DFT results

When Sc4BiAsTe2 [P2/m] is calculated with DFT-r2SCAN, the ⟨ε2^inter⟩ (800–2500 nm) is 8.8.
When Pt12Ga3Si [P4/mmm] is calculated with DFT-r2SCAN, the ⟨ε2^inter⟩ (800–2500 nm) is 22.
We ran DFT-r2SCAN on Y2ZnGa3 [Fmmm] and found that its ⟨ε2^inter⟩ (800–2500 nm) is 18.
When Y2Pd3ZnSn4 [P-4m2] is calculated with DFT-r2SCAN, the ⟨ε2^inter⟩ (800–2500 nm) is 27.
When Y3GeSe2 [Immm] is calculated with DFT-r2SCAN, the ⟨ε2^inter⟩ (800–2500 nm) is 2.0.
We ran DFT-r2SCAN on Ba3ZnGa4 [Pmmn] and found that its ⟨ε2^inter⟩ (800–2500 nm) is 19.
When P2Te [C2/m] is calculated with r2SCAN+rVV10, the ⟨ε2^inter⟩ (800–2500 nm) is 12.
When Ba2PdZnAl6 [R-3m] is calculated with DFT-r2SCAN, the ⟨ε2^inter⟩ (800–2500 nm) is 29.
We ran DFT-r2SCAN on Sc5Zn4Ga [P4/mmm] and found that its ⟨ε2^inter⟩ (800–2500 nm) is 13.
We ran DFT-r2SCAN on Sc8Ni2Rh [C2/m] and found that its ⟨ε2^inter⟩ (800–2500 nm) is 31.
When WFeNiIr [I-4m2] is calculated with DFT-r2SCAN, the ⟨ε2^inter⟩ (800–2500 nm) is 39.
We ran DFT-r2SCAN on Ba2CuGa2 [C2/m] and found that its ⟨ε2^inter⟩ (800–2500 nm) is 30.
We ran DFT-r2SCAN on La3IrPt2 [C2/m] and found that its ⟨ε2^inter⟩ (800–2500 nm) is 21.
When CrCo2GaC [P4/mmm] is calculated with DFT-r2SCAN, the ⟨ε2^inter⟩ (800–2500 nm) is 21.
We ran r2SCAN+rVV10 on Y4Bi2SbAs [P2/m] and found that its ⟨ε2^inter⟩ (800–2500 nm) is 9.1.
When BaGaAl [C2] is calculated with DFT-r2SCAN, the ⟨ε2^inter⟩ (800–2500 nm) is 16.